First-principles data

bare m-HfO2(001) surface, surface Hf atom (bonded to 6 O, and to Cl of the adsorbate; 1.0 Å below the adsorbate-free surface's top heavy atom) beside reacted TaCl5 (split into Cl4Ta (on Hf and O) and Cl (on Hf)), surface coverage 0.95 nm⁻² by r²SCAN on r²SCAN+rVV10 geometries (remark: the surface is metastable, as it has a lower form; other products may be lower) → initial-state Bader charge of Hf (no core hole) 2.63 e, Bader charge on Hf in the core-hole state, including the charge of the hole 2.75 e